Calculated properties

Compound & Space group & Case & Theory & Remark & Result \\
\hline
Ga3PAs2 & #6 & neutral vacant As site (site 4 of 4), 24-atom cell & r2SCAN & - & mean outward NN displacement Δr around the defect -0.109 Å; largest displacement magnitude among host-lattice atoms 0.453 Å \\
ZnCo5Al3Si6 & #12 & close pair & PBEsol & - & density of electronic states g(E) within roughly 0.4 eV on either side of the Fermi level 0.262 states/eV per atom \\
Ni2Cu & #15 & (001)-oriented surface, 10.1 Å film & HSEsol & doubtful: the cells may be in different spin or electronic states, so their differences needn't come from the stated change & work function Φ 4.42 eV \\
Pb3SnS4 & #11 & (010)-oriented surface, 6.2 Å film & PBEsol & - & surface energy σ 0.51 J/m2 \\
lanthanum platinum borocarbide & #139 & (100)-oriented surface, 3.8 Å film & PET-MAD-S 1.6 (machine-learned potential) & - & surface energy σ 1.77 J/m2 \\
YBiV2O8 & #119 & H substituting for O (site 2 of 2), 4.17% H & PBEsol & - & cell spin magnetic moment 1 μ_B \\
Sc2Mo2C3 & C2/m & (001) surface, 10.3 Å film & r2SCAN & - & average nearest-neighbor distance ⟨dNN⟩ 2.088 Å; z_max − z_min of the slab's atomic positions 8.504 Å; closest atom–atom distance 1.917 Å \\
CaHOF & #31 & (010)-oriented surface, 11.1 Å film & rVV10 & - & ionisation energy 6.80 eV \\